Computed values

We ran PBEsol ΔSCF on r2SCAN+rVV10 geometries on a surface Ni atom (bonded to 6 Al and 4 Ni, and to Ti of the adsorbate; 0.1 Å below the adsorbate-free surface's top heavy atom) beside reacted TiI4 (split into I3Ti (on Ni) and I (on Al and Ni)) on clean NiAl(110) surface (at a coverage of 1.08/nm²) (remark: its lab check passed, but had no case like this; other products may be lower) and found that its Ni 2p3/2 binding energy (referenced to the Fermi level, calibrated to one measured line) is 853.27 eV and its Ni 2p3/2 relative binding energy (substrate line set to zero) is 0.40 eV.
We ran r2SCAN ΔSCF on r2SCAN+rVV10 geometries on a surface Ni atom (bonded to 5 Si, and to Cr of the adsorbate; 0.1 Å above the adsorbate-free surface's top heavy atom) beside reacted Cr(CO)6 (split into C5CrO5 (on Ni and Si) and CO (on Ni)) on bare (010) surface of NiSi (space group Pnma, b < a and b < c) (at a coverage of 0.89/nm²) (remark: its lab check passed, but had no case like this; the thin slab distorts; the surface is metastable, as it has a lower form; its calibration, in a metal, may not carry over; other products may be lower) and found that its Ni 2p3/2 binding energy (referenced to the Fermi level, calibrated to one measured line) is 852.98 eV.